With DFT-HSE06, we obtain for a Si dangling bond (backed by three Si) with added OH near the interface of Al2O3 on Si(001) (0.9 Å deep in Si, interface 1, top Al2O3/Si(001) interface) (remark: one site in one model; the site was built around H, so may be tight; a lower structure may be missing; the passivant also bonds to other atoms; not checked against measurements) a binding energy (positive if bound) relative to a free OH radical, charge 0 before and after of 4.52 eV, a binding energy (positive if bound) relative to a free OH radical (Fermi level at the VBM of Si) of 4.47 eV, a binding energy (positive if bound) relative to a free OH radical (Fermi level at mid-gap of Si) of 4.52 eV and a binding energy (positive if bound) relative to a free OH radical (Fermi level at the CBM of Si) of 3.98 eV.

With DFT-r2SCAN, we obtain for a Si dangling bond (backed by three Si, a centre of the Pb family) with added OH near the interface of Si4O5N2 on Si(001) (0.9 Å into the Si from interface 1) (remark: one site in one model; the site was built around H, so may be tight; a lower structure may be missing; not checked against measurements) a binding energy (positive if bound) relative to a free OH radical, charge 0 before and after of 3.88 eV, a binding energy (positive if bound) relative to a free OH radical (Fermi level at the VBM of Si) of 3.88 eV, a binding energy (positive if bound) relative to a free OH radical (Fermi level at mid-gap of Si) of 3.88 eV and a binding energy (positive if bound) relative to a free OH radical (Fermi level at the CBM of Si) of 3.88 eV.

With DFT-HSE06, we obtain for a Si dangling bond (backed by three Si, a model of the Pb1 centre) with added OH near the interface of interface between SiO2 and Si(001) (located in Si, interface 2 at a distance of 0.7 Å) (remark: one site in one model; the site was built around H, so may be tight; a lower structure may be missing; not checked against measurements) a binding energy (positive if bound) relative to a free OH radical, charge 0 before and after of 4.62 eV, a binding energy (positive if bound) relative to a free OH radical (Fermi level at the VBM of Si) of 4.62 eV, a binding energy (positive if bound) relative to a free OH radical (Fermi level at mid-gap of Si) of 4.62 eV and a binding energy (positive if bound) relative to a free OH radical (Fermi level at the CBM of Si) of 4.44 eV.

With DFT-HSE06, we obtain for a Si dangling bond (backed by two Ge and one Si) with added OH near the interface of HfO2/SiO2 on Si0.75Ge0.25(001) strained to Si (interface 4: lower (001) face of Si0.75Ge0.25 abutting SiO2, 0.6 Å into Si0.75Ge0.25) (remark: one site in one model; the site was built around H, so may be tight; a lower structure may be missing; not checked against measurements) a binding energy (positive if bound) relative to a free OH radical, charge 0 before and after of 4.20 eV, a binding energy (positive if bound) relative to a free OH radical (Fermi level at the VBM of Si0.75Ge0.25) of 4.20 eV, a binding energy (positive if bound) relative to a free OH radical (Fermi level at mid-gap of Si0.75Ge0.25) of 4.20 eV and a binding energy (positive if bound) relative to a free OH radical (Fermi level at the CBM of Si0.75Ge0.25) of 3.77 eV.

Calculations on an As dangling bond (backed by one Al, one Ga and one In) with added OH near the interface of Al2O3 on As-terminated In0.5Ga0.5As(001) (in the In0.5Ga0.5As layer, 0.8 Å from its lower arsenic-terminated (001) boundary with Al2O3 (interface 2)) with DFT-r2SCAN (remark: one site in one model; the carrier is trapped on other atoms nearby; the site was built around H, so may be tight; a lower structure may be missing; the passivant also bonds to other atoms; a nearby site is lower; a lower state of another sort isn't counted; not checked against measurements) yield a binding energy (positive if bound) relative to a free OH radical, charge 0 before and after of 3.47 eV.